DFT results

formula  space group  method  density of states within about 0.2 eV of the Fermi level [states/eV per atom]
Pb6SiC3  R3m  rev-vdW-DF2  0.450